Simulation summary

* BaAu3Ga (I4mm): DFT (PBEsol) D(E) averaged from about 0.4 eV below to about 0.4 eV above EF 0.430 states/eV per atom
* intermetallic Mn3Co (#59): hybrid DFT (HSE06) calculated E_gap 0.00 eV
* intermetallic NiAgIn4 (#127), 2/2 superlattice: DFT (PBEsol) D(E) averaged from about 0.4 eV below to about 0.4 eV above EF 0.432 states/eV per atom
* Fr2ZnCdAs2 (francium zinc cadmium arsenide) (#187), 1/1 superlattice: PET-MAD-S 1.6 (machine-learned potential) heat of formation -0.48 eV atom⁻¹
* MgCaPN3 (#8), 1/1 superlattice: r²SCAN+rVV10 CBM effective mass 0.39 m₀
* ScTi3P2 (scandium titanium phosphide) (#107): hybrid DFT (HSE06) calculated E_gap 0.00 eV
* intermetallic Mn4Al2InGa (#123), 1/1 superlattice: rVV10 heat of formation -0.04 eV atom⁻¹
* intermetallic V2Co3Rh3 (#166), 1/1 superlattice: DFT (r2SCAN) heat of formation -0.15 eV atom⁻¹
* body-centered cubic Au: DFT (r2SCAN) D(E) averaged from about 0.4 eV below to about 0.4 eV above EF 0.268 states/eV per atom
* intermetallic ScCo2Al2 (#139): DFT (PBEsol) heat of formation -0.28 eV atom⁻¹
* NbSe (P-6m2): hybrid DFT (HSE06) D(E) averaged from about 0.4 eV below to about 0.4 eV above EF 0.531 states/eV per atom
* Ta2GaC (tantalum gallium carbide) (#160): LAK D(E) averaged from about 0.4 eV below to about 0.4 eV above EF 0.286 states/eV per atom
* Mg4NiPdAl2 (P-3m1), 2 + 2 superlattice: r²SCAN-L (remark: doubtful: the k-mesh, or the interpolation on it, may be too coarse) D(E) averaged from about 0.4 eV below to about 0.4 eV above EF 0.336 states/eV per atom
* NiPdSi (nickel palladium silicide) (#129): DFT-LDA reflectance at 589 nm 56.25 %, 589 nm refractive index 2.693, optical constant k at λ = 589 nm 3.314, 193 nm refractive index 1.668, optical constant k at λ = 193 nm 1.992
* intermetallic Fe2CoNi2Ir7 (#65), 1/1 superlattice: MACE-MPA-0 (machine-learned potential) heat of formation -0.02 eV atom⁻¹
* Eu4As2O (#139): PBEsol+U D(E) averaged from about 0.4 eV below to about 0.4 eV above EF 0.086 states/eV per atom, electron spin polarization in an energy window around EF 94.12 %, highest spin magnetic moment among all atomic sites 6.754 Bohr magnetons
* Rh4Cu (I4/mmm): DFT (PBEsol) D(E) averaged from about 0.4 eV below to about 0.4 eV above EF 1.281 states/eV per atom
* intermetallic Fe3CoAl2In2 (#99), 2/2 superlattice: WC magnetization M 0.48 μB per atom
* La2SeSF2 (P4mm), 1 + 1 superlattice: DFT (PBEsol) CBM effective mass 0.43 m₀
* intermetallic TaMnFe (#74): PET-OMat-S (machine-learned potential) compression modulus 192 GPa
* Zn4TeSSe2 (#17), 2/2 superlattice: hybrid DFT (HSE06) avg. distance from Te to its 4 NNs 2.603 Å
* TiCo2Cu (P4/mmm): DFT (r2SCAN) (remark: doubtful) aggregate shear-wave velocity VS 3.566 km/s, θD from the mean sound velocity 520.8 K
* WNbS4 (tungsten niobium sulfide) (#187): r²SCAN+D3(BJ) calculated E_gap 0.00 eV
* RbCs2Cu3P2 (R-3m): hybrid DFT (HSE06) directional harmonic mean hole mass ⟨1/mh*⟩⁻¹ 0.959 m₀
* 1T-PtSe2 (#164): optB88-vdW D(E) averaged from about 0.4 eV below to about 0.4 eV above EF 0.261 states/eV per atom, GH 24.57 GPa, Hill Young's modulus EH 61.37 GPa, elastic stiffness constant C11 143.9 GPa, elastic stiffness constant C12 46.53 GPa, elastic stiffness constant C13 25.77 GPa
* HfRuGe (Pnma): hybrid DFT (HSE06) D(E) averaged from about 0.4 eV below to about 0.4 eV above EF 0.177 states/eV per atom
* Ba4GeP (#123): SG4 D(E) averaged from about 0.4 eV below to about 0.4 eV above EF 0.605 states/eV per atom
* BiIn2Ni2Co2Sb (#6), 2/2 superlattice: DFT (PBEsol) D(E) averaged from about 0.4 eV below to about 0.4 eV above EF 0.747 states/eV per atom
* intermetallic Mo2Fe3Co2Ni3 (#7), 2/2 superlattice: MACE-MPA-0 (machine-learned potential) GH 72.52 GPa, Hill Young's modulus EH 191.6 GPa, polycrystalline Poisson's ratio ν (Hill average) 0.321, isotropic aggregate VP 5.476 km/s, aggregate shear-wave velocity VS 2.811 km/s, θD from the mean sound velocity 411.4 K
* intermetallic MgHf2 (#166): HSE03 calculated E_gap 0.00 eV
* intermetallic AuAg (#166): WC (remark: doubtful: it includes the strain energy of another functional's geometry) heat of formation -0.04 eV atom⁻¹; vs measured: Ag0.5Au0.5 (alloy, Fm-3m): formation enthalpy = -0.0412 eV/atom (solid solution)
* K2CAs2 (#12): r²SCAN+D3(BJ) (remark: doubtful) CBM effective mass 1.17 m₀